Zr2Co12P7 [P-6], Nb substituting for Zr (18-fold site), 1 in 4 by r²SCAN+rVV10 (remark: doubtful: it includes the strain energy of another functional's geometry) -> substitution energy 1.4 eV
SnSb$_2$Te$_4$ [R$\bar{3}$m], tin-site cadmium, 1 of 4 replaced by r²SCAN+rVV10 -> substitution energy -0.2 eV